## a-SiO₂ with a surface OH coverage of 4.1 per nm², MoCl5 adsorbed on a full inhibitor layer of ethanol (bound by EtOH + OH* → C2H5O* + H2O; 3.4 per nm²), 1.45 nm² supercell
transition-state theory on r²SCAN+rVV10 results
remark: not checked against measurements; one patch of a glass that a learned potential made; the slab has a lower form; with estimated vibrations
Arrhenius activation energy E_a,des for desorption of the intact molecule, T = 400 °C: 0.48 eV
log10 of the pre-exponential factor for molecular desorption in s⁻¹ at 400 °C: 16.5
log10 of the molecular desorption rate constant in s⁻¹ at 250 °C: 11.9
log10 of the molecular desorption rate constant in s⁻¹ at 400 °C: 13.0